DFT results

bare Pt(111) slab, one impact of a neutral 6.8 eV Xe atom, incident angle 45° (0° = normal), undeflected path 1.84 Å from one Pt and 1.91 Å from a second, both in the topmost layer, sample at 0 K; r2SCAN molecular dynamics (remark: one trajectory, not a mean); residual kinetic energy of the retained atoms when the run ends at 430 fs: 0.84 eV; ΔPE at the last time step (430 fs): 1.14 eV; time-integrated power lost through damping to the surrounding solid at the end of the 430 fs trajectory: 0.80 eV